Calculated properties

Q: What does r²SCAN give for zirconium lead sulfide (Zr$_5$Pb$_3$S) (P6$_3$/mcm, no. 193)?
A: The reflectance (450 nm) is 45 %, the reflectance (550 nm) is 46 %, the reflectance (633 nm) is 48 % and the reflectance (650 nm) is 48 %.

Q: What does HSE06 give for thallium plutonium oxide (TlPuO$_4$) (P2$_1$/c, no. 14)?
A: The calculated band gap is 2.9 eV.